First-principles data

1. silicon (100) surface, 2×1 dimer reconstruction, with one hydrogen atom on each dimer atom, Si3H8 adsorbed, 1.18 nm² cell: transition-state theory on optB88-vdW//r²SCAN+rVV10 (remark: not checked against measurements) log10 of the rate constant for non-dissociative desorption in s⁻¹ at 150 °C 11.2, log10 of the rate constant for non-dissociative desorption in s⁻¹ at 250 °C 12.3, log10 of the rate constant for non-dissociative desorption in s⁻¹ at 350 °C 13.0
2. Si3Ge (space group P-4m2) in which In replaces 1.04% of the Si atoms (3.8×10²⁰ cm⁻³), ordered alloy, periodic array of neutral dopants, site beside 2 Si and 2 Ge, at the undoped r2SCAN lattice, site symmetry mm2, no spin-orbit coupling: LAK on r²SCAN geometries (remark: not checked against measurements; another form is close in energy, and other methods may prefer it) energy of the conduction valley at 0.33 of the way from Γ to Z relative to the band edge (undoped host) 0.156 eV, change on doping in the energy of the conduction valley at 0.33 of the way from Γ to Z relative to the band edge 0.005 eV
3. Ta(NH2)F5* decomposition to TaF5* and NH2* over the N-terminated (10-11) facet of epsilon-TaN: optB88-vdW//rev-vdW-DF2 (remark: this method puts whole depositions too far uphill; a bond is so stretched that an adsorbate may be little more than its pieces) energy change of the surface reaction, each species adsorbed on its own -1.24 eV
4. reaction 1/2 [Al(CH3)2Cl]2(g) + 1/3 [CuCl]3(g) → Cu(s) + Al(CH3)Cl2(g) + CH3(g): optB88-vdW//rev-vdW-DF2 (remark: this method missed its lab check, putting depositions too far uphill) ZPE-uncorrected reaction energy (electronic energies only) 1.19 eV, Gibbs free energy of reaction at 200 °C and 1 bar partial pressure of each gas 0.25 eV, Gibbs free energy of reaction at 300 °C and 1 bar partial pressure of each gas 0.07 eV, Gibbs free energy of reaction at 400 °C and 1 bar partial pressure of each gas -0.10 eV